Calculated properties

When Co₆Ge₅Al in Cmmm is calculated with PBEsol+DMFT, the calculated Eg is 0.0 eV.
When Mg3Al2P4 in C2/c (at 3 GPa) is calculated with DD-PBE0, the absorption edge at α = 10 μm⁻¹ is 3.286 eV, the reflectance R at λ = 589 nm is 27.09 %, the refractive index at 589 nm is 3.171, the k (589 nm) is 0.000, the refractive index at 193 nm is 1.851 and the k (193 nm) is 2.910.
When GaScHf₄N₂ in P6̄m2 (uniaxial strain ∥ [11̄00]: -1%) is calculated with DFT (PBEsol), the mean density of states in a window of roughly ±0.2 eV centred on EF is 0.598 states/eV per atom, the strain energy is 1.346 meV/atom and the applied uniaxial stress (σ > 0 for tension) is -2.458 GPa.
We ran rev-vdW-DF2 on Sn₃SSe₃Te₂ in P3m1 (P3m1 atomic arrangement with 12% mixed pairs) and found that its atomic volume is 27 Å^3/atom.
When AgCoTi in I4mm (pressurized to 7.5 GPa) is calculated with DFT (PBEsol), the atomic volume is 13 Å^3/atom.
We ran r2SCAN meta-GGA on ordered Ge₀.₄Si₀.₆ in Imma (biaxially strained by +1% in the (010) plane) and found that its first-shell Si bond distance (max.) is 2.418 angstrom and its (010) out-of-plane strain is -0.408 %.
We ran r2SCAN meta-GGA on Ca2Fe2Cu in Immm (remark: not the ground state) and found that its longitudinal wave speed cL in a polycrystal is 4.507 km/s, its polycrystalline shear wave velocity is 2.669 km/s and its Debye temperature derived from elastic moduli is 320.7 K.
As measured, PbCl2 (Pnma) has a band gap of 4.88 eV (orthorhombic, 298 K). When orthorhombic PbCl₂ is calculated with evGW@r2SCAN, the calculated Eg is 5.8 eV.
When Ta₅C₃Sb₂ in R3̄m is calculated with PET-OMat-S (machine-learned potential), the Hill shear modulus is 78.59 GPa, the VRH Young's modulus is 207.9 GPa, the elastic modulus C11 is 291.6 GPa, the elastic modulus C12 is 121.2 GPa, the elastic modulus C13 is 161.1 GPa and the elastic modulus C33 is 289.3 GPa.
We ran r2SCAN meta-GGA on CaMgNiGa2 in P4/mmm and found that its a-axis length is 4.587 angstrom, its c-axis length is 4.702 angstrom, its density is 4.407 g/cm^3, its mean nearest-neighbour distance is 2.495 angstrom, its shortest bond length from Ca to its first coordination sphere is 3.243 angstrom and its first-shell Ca bond distance (max.) is 3.284 angstrom.
We ran PET-OMat-S (machine-learned potential) on Sn₅RuSc in P4/mmm and found that its lowest optical phonon frequency at Γ (imaginary shown as negative) is -40.14 1/cm.
We ran HSE12s on TaBa₂O₄ in I4/mmm (uniaxial strain ∥ [001]: +0.8%) and found that its calculated Eg is 0.0 eV.
When Cu₅Ni₄ in I4/mmm is calculated with DFT-LDA, the net magnetic moment μ is 0.0 μB/atom.
When RuLaGeSi in P2₁/m is calculated with vdW-DF3-opt1, the mean density of states in a window of roughly ±0.2 eV centred on EF is 0.407 states/eV per atom.
When PbSn₃O₈ in Pm is calculated with r2SCAN meta-GGA (remark: doubtful: two programs disagree under PBEsol), the optical transition energy (median) is 7.843 eV.
We ran PET-OMat-S+D3(BJ) (machine-learned potential) on Al₂In₃PSb₄ in Cm ([010], [001] shear strain component = +1.5%) and found that its strain energy is 0.505 meV/atom and its shear stress component is 0.343 GPa.
When Mn2Fe2Al7 in C2/m is calculated with PET-OMat-S (machine-learned potential), the Hill shear modulus is 78.25 GPa, the VRH Young's modulus is 194.3 GPa, the Poisson's ratio (Voigt–Reuss–Hill average) is 0.241, the longitudinal wave speed cL in a polycrystal is 7.075 km/s, the polycrystalline shear wave velocity is 4.132 km/s and the Debye temperature derived from elastic moduli is 572.7 K.
When In₂BaO₄ in I4/mmm is calculated with r2SCAN+D3(BJ), the me* is 0.31 m_e.
We ran DFT-LDA on CuCN₂ in P6₃/mmc and found that its mean density of states in a window of roughly ±0.2 eV centred on EF is 0.714 states/eV per atom.
In experiments on unstrained Al2Se3 (wurtzite, P63mc), the band gap is 3.1 eV (298 K). We ran GW (G0W0@r2SCAN) on Al₂Se₃ in Pna2₁ (uniaxial strain ∥ [100]: -1.6%) and found that its calculated min. direct gap is 2.194 eV.
We ran r2SCAN meta-GGA on Cu₂La₃Ge₄ in C2/m (uniaxial strain ∥ [100]: +1.2%) and found that its a-axis length is 11.50 angstrom, its unit-cell edge length b is 4.234 angstrom, its c-axis length is 8.458 angstrom, its density is 6.818 g/cm^3, its mean nearest-neighbour distance is 2.656 angstrom and its shortest bond length from La to its first coordination sphere is 3.203 angstrom.
We ran PET-OMat-S (machine-learned potential) on Ta3P4 in Immm and found that its atomic volume is 16 Å^3/atom.
We ran r2SCAN meta-GGA on CsSe₃ in P1̄ (uniaxial strain ∥ [001]: +0.8%) and found that its a-axis length is 4.828 angstrom, its unit-cell edge length b is 9.965 angstrom, its c-axis length is 12.22 angstrom, its density is 4.208 g/cm^3, its mean nearest-neighbour distance is 2.685 angstrom and its shortest bond length from Se to its first coordination sphere is 2.326 angstrom.
We ran r2SCAN meta-GGA on GaAg₂Au₂ in P4/mbm and found that its mean density of states in a window of roughly ±0.2 eV centred on EF is 0.301 states/eV per atom and its energy per atom referenced to the C2/c structure is 48.16 meV/atom.